DFT results

RPBE gives antiperovskite Mn3InC (Pm-3m, cubic) a DOS near E_F (about ±0.2 eV) of 1.051 states/eV per atom, a spin polarization ratio near the Fermi energy of -51.61 % and a largest atomic spin magnetic moment of 2.005 μ_B.

BLYP gives MgHfHg6 (P-6m2) a DOS near E_F (about ±0.2 eV) of 0.500 states/eV per atom.

r²SCAN predicts that an ultrathin sheet of NbSSe (uniaxial strain ε_yy = +1.5%, y in-plane and ⊥ shortest lattice vector) has a DOS near E_F (about ±0.2 eV) of 0.891 states/eV per atom.

LAK predicts that SnGe (F-43m) (-1% biaxial strain in the (110) plane) has a DOS near E_F (about ±0.2 eV) of 0.008 states/eV per atom.